transition-state theory on ωB97M-V//r²SCAN+rVV10 predicts that the reaction C2H5S2* → C2H4S + S* + H* at a full inhibitor layer of 1,2-ethanedithiol (bound by ethanedithiol + NH2* → C2H5S2* + NH3; 3.4 per nm²) on non-crystalline Si<sub>3</sub>N<sub>4</sub> with 4.3 surface NH<sub>2</sub> and 4.3 surface NH per square nanometer (slab cell with a surface area of 1.16 nm²) (remark: r2SCAN+rVV10 missed its lab check on layers' densities and losses; its edge-sharing tetrahedra may be unusually reactive; one patch of a glass that a learned potential made; other bonds change too; the reference surface relaxed to a lower form; the slab has a lower form) has a common logarithm of the net per-site reaction rate in s⁻¹ at 150 °C, competition from other reactions ignored of -16.9, a common logarithm of the net per-site reaction rate in s⁻¹ at 250 °C, competition from other reactions ignored of -11.3, a common logarithm of the net per-site reaction rate in s⁻¹ at 350 °C, competition from other reactions ignored of -7.5 and a common logarithm of the net per-site reaction rate in s⁻¹ at 450 °C, competition from other reactions ignored of -4.7.
rev-vdW-DF2 predicts that the reaction 22 Mo(s) + MoO2(acac)2(g) → 10 Mo2C(s) + 3 MoO2(s) + 7 H2(g) (acac: acetylacetonate) (remark: this method missed its lab check, putting depositions too far uphill) has a ΔE<sub>elec</sub> of reaction of -9.83 eV, a ΔG<sub>rxn</sub> (200 °C, each gas at 1 bar) of -14.19 eV, a ΔG<sub>rxn</sub> (300 °C, each gas at 1 bar) of -14.71 eV and a ΔG<sub>rxn</sub> (400 °C, each gas at 1 bar) of -15.26 eV.